{"formula": "MgZn3O4", "sg": "Pmm2", "case": "+1.6% uniaxial strain along [100], other dimensions held", "xc": "PBE", "remark": "doubtful", "hole mass (harmonic mean over directions) [m_e]": 0.614}